Simulation summary

A surface Mo atom (bonded to 10 Mo, and to Si of the adsorbate; 0.1 Å above the adsorbate-free surface's top heavy atom; one of 3 alike) beside intact adsorbed SiH2 on adsorbate-free Mo(110) (θ = 0.89 nm⁻²) was studied in PBEsol ΔSCF on r2SCAN+rVV10 geometries (remark: its lab check passed, but had no case like this; at best metastable, as a reacted form is lower), where its core-level Mo 3d5/2 binding energy (from the Fermi level, calibrated to one measured line) equals 227.73 eV and its core-level Mo 3d5/2 binding-energy shift (relative to the substrate's own line) equals -0.17 eV.
Within RPBE ΔSCF on r2SCAN+rVV10 geometries, a surface W atom (bonded to 10 W, and to Br of the adsorbate; level with the adsorbate-free surface's top heavy atom; one of 2 alike) beside intact adsorbed HBr on bare W(110) (coverage 0.88 per nm²) (remark: its lab check passed, but had no case like this; at best metastable, as a reacted form is lower) is found to have a core-level W 4f7/2 binding energy (from the Fermi level, calibrated to one measured line) of 31.24 eV and a core-level W 4f7/2 binding-energy shift (relative to the substrate's own line) of -0.16 eV.
Within r2SCAN with semicore states, a Zn atom (bonded to 5 O at 2.00 to 2.32 Å) in amorphous indium zinc oxide with an atomic In:Zn ratio of 1:1 (defect-free quenched configuration #6) (remark: such values missed their lab check; a learned potential made the glass) is found to have a quadrupole coupling C_Q of ⁶⁷Zn of -18.2 MHz.
The reaction MgCl2(PEt3)* + 2 H* (on O) → Mg vacancy holding 2 H + MgCl2(PEt3)(g) at a top Mg atom (originally bonded to 5 O) on (100)-oriented MgO with a clean surface (in-plane supercell area: 1.41 nm2) was studied in r2SCAN+rVV10 (remark: not checked against measurements; a state may be metastable), where its desorption energy of the etch product equals 3.12 eV.